Crystal & Space group & System & Functional & Result \\
\hline
hexagonal Hf$_4$BiSbP$_2$ & P-6m2 & Sb-121 Mossbauer data & DFT (r2SCAN) & isomer shift against InSb (Sb) 1.61 mm/s; quadrupole coupling (Sb) 1.51 mm/s; field gradient Vzz (Sb) -3.43 ×10²¹ V/m²; field gradient's asymmetry (Sb) 0.00 \\
monoclinic Na$_3$Pu$_2$SbSe$_6$ & C2/m & - & r2SCAN+rVV10 & formation energy -1.42 eV/atom \\
monoclinic La$_3$AgAl & C2/m & - & DFT (r2SCAN) & resistivity times mean free path along worst axis 32.0 ×10⁻¹⁶ Ω m²; spin polarisation of current 10 % \\
rhombohedral K$_2$PbGeCl$_6$ & R3 & - & r2SCAN shifted to the HSE06 gap+SOC & refractive index at long wavelengths 1.91; electronic permittivity 3.65; refractive index at 589 nm 2.00; birefringence at long wavelengths 0.044; birefringence at 589 nm 0.054; Abbe number 13 \\
rhombohedral Ba$_6$AgAu$_2$N & R3 & - & DFT (r2SCAN) & nearest neighbours (Ba–N) 2.78 Å; nearest neighbours (Ba–Au) 3.26 Å; nearest neighbours (Ba–Ag) 3.42 Å \\
orthorhombic PdIn$_5$ & Pmma & - & DFT (r2SCAN) & formation energy -0.22 eV/atom \\
La4AsTe2Se & P2/m & - & r2SCAN+rVV10 & permittivity at 633 nm (ε1) 3.0; permittivity at 633 nm (ε2) 2.2 \\
MnK3H6 & Fm-3m & - & hybrid DFT (HSE06) & theoretical band gap 2.60 eV \\
SrSc2(SeO3)4 & P-1 & - & r2SCAN shifted to the HSE06 gap & refractive index at long wavelengths 1.83; electronic permittivity 3.36; refractive index at 589 nm 1.86; birefringence at long wavelengths 0.123; birefringence at 589 nm 0.132; Abbe number 38 \\
triclinic C$_{19}$H$_{14}$IN & P-1 & - & r2SCAN+rVV10 & theoretical least direct gap with spin-orbit coupling 2.41 eV \\
hexagonal La$_3$CoAlS$_7$ & P6$_3$ & - & DFT (r2SCAN) & quadrupole coupling size (Co) 110 MHz; highest NQR line (Co) 23.6 MHz; field gradient Vzz (Al) -0.36 ×10²¹ V/m²; field gradient's asymmetry (Al) 0.00; quadrupole coupling size (Al) 1.26 MHz; highest NQR line (Al) 0.379 MHz \\
orthorhombic PdSnS & Pca2$_1$ & - & DFT (r2SCAN) & distance to the next valence band 0.00 eV \\